Calculated properties

- Bi₅Sb₇, slab model of the (010) surface, ~13 Å thick ({11-20} of the parent hexagonal lattice): GGA-PBEsol a-axis length 7.617 angstrom, cell length b 8.020 angstrom, ⟨dNN⟩ 2.960 angstrom, distance between the outermost atomic planes 11.34 angstrom
- Sc15Mo3N16F2 [P-1], close pair: HSE average DOS within approximately ±0.4 eV of the Fermi level 0.170 states/eV per atom